Simulation summary

At the r2SCAN+rVV10 level, Na2BiSbSe4 in Imma shows a magnetic moment of 0.00 μB per atom.
According to HSE06, Al7GeV7BO28 in P1 (remark: the magnetic order is undecided) has a magnetic moment of 0.07 μB per atom.
According to r2SCAN+U, Ni13FeO14 in C2/m has a magnetic moment of 0.00 μB per atom.
At the r2SCANh level, Ga15HfSn7IrO40 in P1 shows a magnetic moment of 0.00 μB per atom.
According to r2SCAN, LuMnP in Pnma has a magnetic moment of 1.00 μB per atom.
At the HSE06 level, Ca2PtCuAs2 in P-6m2 shows a magnetic moment of 0.00 μB per atom.
At the HSE06 level, Mg2HgS2Br2 in C2/m shows a magnetic moment of 0.00 μB per atom.
According to r2SCAN+U, Na5La5V6O26 in Pm has a magnetic moment of 0.00 μB per atom.
At the r2SCAN+U level, V4SiO6 in Pnma shows a magnetic moment of 0.00 μB per atom.
At the r2SCAN+rVV10 level, zincblende GaP shows a magnetic moment of 0.00 μB per atom.
At the r2SCAN+rVV10 level, AgCd4Al(BF4)4F10 in P-1 shows a magnetic moment of 0.00 μB per atom.
At the r2SCAN level, Zr2Ru4PbSn in P4/mmm shows a magnetic moment of 0.00 μB per atom.